Calculated properties

PBEsol run on HfTiMnRh in P4mm, (110) surface, 4.4 Å film finished: surface energy σ = 2.26 J/m^2
r2SCAN run on GaAl3N3P in Cm, No. 8, neutral interstitial O atom (O_i), 32-atom cell, from the pure elements finished: formation energy = -1.17 eV
PBEsol run on CoRuPt2Ni6Al6 in Imm2 finished: theoretical energy gap = 0.00 eV
vdW-DF-cx run on Rb2PdF3Cl in Amm2, neutral Pd interstitial, 28-atom cell, from the pure elements (remark: doubtful: it includes the strain energy of another functional's geometry) finished: formation energy = 1.88 eV
MS-PBEl run on Ti-Au-Al compound Ti3AuAl2 in Cmmm, No. 65, (010) facet, 11.7 Å film finished: work function Φ = 3.98 eV
MS-PBEl run on Rh5NiS8 (rhodium nickel sulfide) in I-4m2, No. 119 finished: near-Fermi-level density of states (DOS, window half-width ≈ 0.4 eV) = 0.542 states/eV per atom
HSE06 run on 2H-tungsten ditelluride, As replacing W (AsW), 1 in 8 finished: theoretical E_LUMO − E_HOMO = 0.000 eV
PBEsol run on LiInI4O12, Ge replacing I (GeI) (site 2 of 2) in a sheet, 1 in 8 finished: ionisation energy = 6.99 eV
PBEsol run on La-Y-Al compound LaYAl2 in P4/mmm, No. 123, (110) facet, 15.5 Å film finished: near-Fermi-level density of states (DOS, window half-width ≈ 0.2 eV) = 0.537 states/eV per atom
r2SCAN run on TiB in Cmcm, (100) surface, 9.8 Å film finished: surface energy σ = 3.38 J/m^2
HSE06+D3 run on MgSn2O3 (magnesium tin oxide) in Pmm2, No. 25, ultrathin sheet, 2 layers finished: cleavage energy Ecl = 0.39 J/m^2
r2SCAN run on Sr3TiAl2O9 (strontium titanium aluminum oxide) in P-3m1, No. 164, neutral O monovacancy (VO) (next to 2 Al), 45-atom cell, from the pure elements finished: formation energy = -0.31 eV
r2SCAN run on Ca3SiO in Imma, No. 74, Ta replacing Ca (TaCa) (10-fold site), 1 in 18 finished: unit-cell edge length a = 6.601 Å, b lattice parameter = 9.328 Å, c lattice constant = 6.607 Å, ⟨d⟩ from the doped site to its 2 NNs = 2.280 Å, relative change in mean atomic volume = -1.945 %
vdW-DF-cx run on SrMg2As2 (strontium magnesium arsenide) in P-3m1, No. 164, (11-20) facet, 4.4 Å film (remark: doubtful: it includes the strain energy of another functional's geometry) finished: surface energy σ = 0.93 J/m^2
HSE06 run on Ba-Sr-Mg-In compound Ba2Sr4MgIn in P4mm, No. 99 (remark: doubtful: it includes the strain energy of another functional's geometry) finished: mixing energy relative to BaSr2Mg and BaSr2In in the P4mm structure = -7.007 meV atom⁻¹
r2SCAN run on Ta-V-Mn-Co compound TaV3Mn4Co8 in Pm-3m, No. 221 finished: E_form = -0.25 eV per atom
HSE06 run on ZrMoO4 (zirconium molybdenum oxide) in I4_1/amd, No. 141 finished: theoretical energy gap = 2.95 eV
PBEsol run on BaIrCu in C2/m, La substituting for Ba, 1 in 12 finished: ΔE_sub = -0.70 eV
HSEsol run on Ni5Pd3B4 (nickel palladium boride) in Cm, No. 8 (remark: doubtful: it includes the strain energy of another functional's geometry) finished: mixing energy relative to Pd2B and Ni2B in the Pnnm structure = 82.82 meV atom⁻¹
HSE06 run on Au-In compound Au2In3 in P-3m1, No. 164 finished: near-Fermi-level density of states (DOS, window half-width ≈ 0.4 eV) = 0.319 states/eV per atom
r2SCAN run on aluminum phosphide in P4_2/mnm, No. 136, (001) facet, 7.8 Å film finished: electron affinity = 3.60 eV
v2-sregTM run on Sc5Ge3 in P63/mcm finished: near-Fermi-level density of states (DOS, window half-width ≈ 0.4 eV) = 0.634 states/eV per atom
HISS run on AuO in P21/c, (110) surface, 10.9 Å film finished: theoretical lowest direct bandgap = 1.124 eV
MACE-MPA-0 (machine-learned potential) run on ordered Co3Si0.5Ge1.5 in Cm, No. 8 finished: cell volume per atom = 12.6 Å3/atom
r2SCAN run on Ca-In-Ga compound Ca2In8Ga in P4/mmm, No. 123 finished: unit-cell edge length a = 4.806 Å, c lattice constant = 12.30 Å
PBEsol run on Zn2SiO4-V in Imma, Cu substituting for Zn (site 2 of 3), 1 in 8 finished: ΔE_sub = 2.26 eV
r²SCAN+SOC run on Sr-Mg-Pt-Zn compound SrMgPt2Zn in I-4m2, No. 119, Ca replacing Sr (CaSr), 1 in 5 (remark: doubtful: it includes the strain energy of another functional's geometry) finished: ΔE_sub = 0.01 eV
rev-vdW-DF2 run on D0a TiCu3, (100) facet, 8.5 Å film finished: work function Φ = 4.75 eV
r2SCAN run on BaPt2GeBi in P2_1/m, No. 11, (100) facet, 9.5 Å film finished: work function Φ = 3.44 eV
rVV10 run on HBiSe2O6 in Cmc21, sheet, 1 layer finished: thickness between the outermost atoms = 5.849 Å, unit-cell edge length a = 5.785 Å, b lattice parameter = 6.824 Å
HSE06 run on Ba2CaFeO6 (barium calcium iron oxide) in Fm-3m, No. 225, neutral O monovacancy (VO), 30-atom cell finished: total magnetization of the cell = 10 μ_B, maximum local spin moment = 2.724 μ_B
PBEsol run on CrAl4, (101) film, about 12 Å thick ({215} on the underlying tetragonal axes), with In for the outermost Al finished: work function Φ = 4.26 eV